Calculated properties

compound & case & theory & remark & initial-state O 1s binding-energy shift (relative to its element's mean in the defect-free film) [eV] & initial-state O 1s binding-energy shift (relative to the same atom without the defect) [eV] \\
\hline
InGaZnO$_{4}$ with an amorphous structure & O atom (bonded to 3 In and 1 Zn; 2.41 Å from the defect) at interstitial H (charge -1; as H on metal; nearest metals Zn at 1.6 Å, Zn at 1.8 Å, In at 2.7 Å, In at 2.7 Å and Zn at 3.2 Å) & r2SCAN & not checked against measurements; a learned potential made the glass; usually not the lowest form at this charge; includes a lasting rearrangement of the glass; without the cell's charged background, about 0.2 eV higher per unit of positive charge; with the core hole its sign may differ & 0.01 & -0.28 \\